InAl3As2SbP (Pm) / TASK (remark: doubtful) / mean electron mass 0.30 m_e
PtN2O2 (R-3m) / r²SCAN+D3(BJ) / mean electron mass 2.76 m_e
RbKCa2As2 (P4mm) / WC / mean electron mass 0.23 m_e
Pb2Cd2S3Te (Cm) / MN15-L / mean electron mass 0.29 m_e
RbLiCaSe2 (I-4m2) / TASK / mean electron mass 0.78 m_e
In3P2As (Imm2) / HSE / mean electron mass 0.06 m_e
K2SCl6 (Fm-3m) / r²SCAN / mean electron mass 0.50 m_e
CaAgCl3 (P-31m) / r²SCAN+D4 / mean electron mass 0.62 m_e
B5N3PAs (Imm2) / revTPSS / mean electron mass 0.29 m_e
Ga5AlSb6 (P31m) / HSE / mean electron mass 0.07 m_e
SrSnSe2 (Cm) / MN15-L / mean electron mass 0.23 m_e
B5P2AsBi2 (C2) / r²SCAN (remark: doubtful) / mean electron mass 0.28 m_e
CsTlI2 (R3m) / DFT-LDA / mean electron mass 0.34 m_e
ordered SrTe0.25S0.75 (Pm-3m) / r²SCAN / mean electron mass 0.40 m_e
Ba2CaGeTe4 (P2/m) / GGA-PBEsol (remark: doubtful) / mean electron mass 0.40 m_e
In4AlAs5 (I-4m2) / HLE17 (remark: doubtful: the gap is so narrow that the bands may be inverted) / mean electron mass 0.02 m_e
Sr4ZrPb3O12 (P-1) / r²SCAN / mean electron mass 0.56 m_e
AlNbO4 (F-43m) / GGA-PBEsol / mean electron mass 2.28 m_e
Sr2CdO2ClBr (I4mm) / r²SCAN+D3(BJ) / mean electron mass 0.33 m_e
Cs2CaCd2Te4 (C2/m) / BLYP / mean electron mass 0.40 m_e
Cd2Zn3S4Se (Imm2) / r²SCAN+rVV10 / mean electron mass 0.16 m_e
Li2GaVO4 (I-4) / TASK (remark: doubtful) / mean electron mass 2.34 m_e
Sr3Ga2O6 (I4/mmm) / r²SCAN / mean electron mass 0.38 m_e
Ba2In2O5 (I-42m) / r²SCAN+D3(BJ) / mean electron mass 0.37 m_e
ordered MgSb0.5As1.5 (C2) / optB86b-vdW / mean electron mass 0.24 m_e
Al4PAsSb2 (I-42m) / TASK (remark: doubtful) / mean electron mass 0.27 m_e
GdAuF6 (R-3) / r²SCAN (remark: doubtful: it relaxed to a cell whose proportions differ from the given one's by over 8%) / mean electron mass 1.45 m_e
Cs3FCl2 (P-3m1) / TASK / mean electron mass 0.64 m_e
Sn2PtSe6 (P-31m) / MN15-L / mean electron mass 0.48 m_e
Hf2TiSiC4 (P3m1) / HSE / mean electron mass 0.53 m_e
InAlGaAs2Sb (Cm) / HSE (remark: doubtful: the gap is so narrow that the bands may be inverted) / mean electron mass 0.05 m_e
ScAgS2 (P-421m) / r²SCAN+rVV10 (remark: doubtful) / mean electron mass 1.87 m_e